crystal; space group; system; theory; remark; result
Cr3B2; P4/mbm; (201) surface, no spin; r2SCAN; -; γ_surf 3.22 J/m2
Al7Ga16In8O48Sb; C2; no spin; r²SCANh; -; calculated E_gap 1.80 eV
Al2GeS; I-42d; (110) surface; the study of adsorption in HSE06 (starting from r²SCAN's structures); -; ΔE_ads(CO) at the HSE06 level -0.48 eV
As4PbSr4(111) surface; P-43n; -; r²SCAN+rVV10; may be polar; γ_surf 0.79 J/m2
AsNb3; P4_2/n; -; r2SCAN; -; relative area of the {001} form in the equilibrium morphology 3.1 %
MoSi2-type Al2Fe; I4/mmm; -; r2SCAN; -; "crystallographic density Dx 4.82 g/cm³; energy relative to the most stable decomposition products -22 meV per atom; atomization energy per atom 4.22 eV atom⁻¹; electronic DOS g(EF) 0.01 per eV per atom"
O32Sn3VZr12; I-42m; -; r2SCAN; the magnetic order is undecided; "maximum local magnetic moment 0.76 μB; magnetization 0.02 T; energy of the lowest non-ferromagnetic order relative to the ferromagnetic state 0.0 meV per magnetic atom"
CeCrO6Sb; P-31c; -; r²SCAN+U; -; "modulus of rigidity (G) 70 GPa; E 185 GPa"
Al7Gd8MoO24; P-1; -; r2SCAN; the magnetic order is undecided; magnetization M 1.32 μB per atom
lanthanum orthotantalate (LaTaO4); P4/nbm; -; HSE06; -; "calculated minimum direct band gap 6.04 eV; calculated band gap including spin-orbit coupling 5.88 eV; crystallographic density Dx 7.66 g/cm³; energy relative to the most stable decomposition products 38 meV per atom"
La3NbO7; Cmcm; -; HSE06; -; magnetization M 0.00 μB per atom
AsCl2Er2; P-3m1; -; r²SCAN+D4; 4f moments left out; magnetization M 0.00 μB per atom
ScNiP; Pnma; interstitial Co; r2SCAN; with one Ni atom pushed out of its site; excess volume of the cell with one added Co atom over the pristine cell 14.2 Å^3
NSc2Zr(103) surface; Immm; -; r2SCAN; -; γ_surf 1.43 J/m2
In8Mg7S4Se16Sn; P3m1; -; HSE06+D3; -; average volume per atom 24.3 Å³ per atom
CeCu2In; Fm-3m; (331) surface; r2SCAN; -; γ_surf 1.25 J/m2
CdMg2Se4Zn; I-42m; -; HSE06; -; calculated minimum direct band gap 2.67 eV
FeGeSi30(011) surface; P1; no spin; r2SCAN; -; γ_surf 1.47 J/m2
CaGeO8P2; C2/c; -; r2SCAN; -; magnetization M 0.00 μB per atom
Ge5La2; Cmmm; -; r²SCAN+rVV10; with most of the surface rearranged; "elongation of the crystal's equilibrium form 1.12; flatness of the Wulff polyhedron 1.006; dominant facet family's share of the equilibrium crystal shape (ECS) area 40 %; ⟨γ⟩_Wulff 0.86 J/m2; E_f of a 5 nm nanoparticle -0.426 eV atom⁻¹; ECS sphericity 0.94"
Mg4PdSr; Cmcm; -; r2SCAN; -; magnetization M 0.00 μB per atom
Cd4MgTe5; I-4; -; G0W0 with spin-orbit coupling; -; calculated E_gap 1.99 eV
Al2Se2Te; Cc; -; r2SCAN; -; average volume per atom 27.5 Å³ per atom
AlSb; F-43m; -; DD-r²SCANH with spin-orbit coupling; -; minimum direct energy gap less the fundamental gap with the dielectric-dependent hybrid DD-r²SCANH 0.65 eV
CSeZr2 MAX phase; P6_3/mmc; -; PBEsol; -; "modulus of rigidity (G) 115 GPa; E 281 GPa"
TiTa2N4; Cmcm; -; r2SCAN; the magnetic order is undecided; "maximum local magnetic moment 0.06 μB; magnetization 0.02 T; absolute spin polarisation at the Fermi level 35 %; energy of the lowest non-ferromagnetic order relative to the ferromagnetic state 1 meV per magnetic atom"
Si2Se; Cmcm; -; r²SCAN+D4; -; "crystallographic density Dx 3.26 g/cm³; energy relative to the most stable decomposition products 53 meV per atom"
CoO48P16Sn3Zn4; P1; -; r2SCAN; -; E_f -2.12 eV atom⁻¹
BiCd2P3Si2; C2; -; r²SCAN+rVV10; -; E_f -0.10 eV atom⁻¹
Ga2Pd3Y(10-14) surface; P6_3/mmc; -; r2SCAN; -; WF 4.05 eV
Ag8Cd3ZrGe4Te12Se4; Cm; -; r²SCAN+rVV10; -; E_f -0.21 eV atom⁻¹
iridium(VI) oxide (IrO3); R-3c; S_i defect; r2SCAN; with the framework broken; binding energy Eb of one inserted S atom 1.95 eV